Simulation summary

## Cd4 S1 Se2 Te1 (Pmm2, #25), uniaxially strained by -1% along [010]
revPBE results
calculated electronic band gap: 0.60 eV

## Mo1 Rb4 S4 (P4̄3m, #215)
DFT (LDA) results
remark: doubtful: the gap is so narrow that the bands may be crossed or inverted
calculated electronic band gap: 0.07 eV

## ordered Hf₀.₅Ti₀.₅O₂ (P4̄2₁m, #113)
HSE06+D3(BJ) results
calculated electronic band gap: 3.97 eV
observed: Hf0.5Ti0.5O2 (orthorhombic, Pbcn): optical gap = 3.42 eV (film, as deposited, indirect allowed transition, XPS Hf:Ti 0.48:0.52, optical absorption)

## Al1 C3 Nb4 (P6₃/mmc, #194), uniaxially strained by -0.75% along [11̄00]
DFT-PBE results
calculated electronic band gap: 0.00 eV
observed: unstrained Al1 C3 Nb4 (Ti4AlN3 type, P63/mmc): band gap = 0 eV (metallic, no gap)

## Al1 As4 Ga2 In1 (Cm, #8)
DFT-HSE06 results
calculated electronic band gap: 1.54 eV

## W1 Zr2 (Cmmm, #65)
DFT-PBE results
calculated electronic band gap: 0.00 eV

## MnCoNiSi (F-43m)
rVV10 results
calculated electronic band gap: 0.00 eV

## Al3 As2 Sb1 (P3m1, #156), uniaxially strained by -1.5% along [11̄00]
DFT (LDA) results
calculated electronic band gap: 0.30 eV

## Ge1 Sn2 Te3 (P3̄m1, #164)
r2SCAN+SOC results
calculated electronic band gap: 0.00 eV

## CaPtCdSn (Amm2), -3% biaxial strain in the (010) plane
DFT-PBE results
calculated electronic band gap: 0.00 eV

## hawleyite (cadmium(II) sulfide)
DFT-PBE results
calculated electronic band gap: 1.04 eV
observed: band gap = 2.42 eV (sphalerite, 298 K)

## Al2 Lu1 O6 Y1 (P4/mmm, #123), 6 GPa
HSE06@PBE results
calculated electronic band gap: 4.81 eV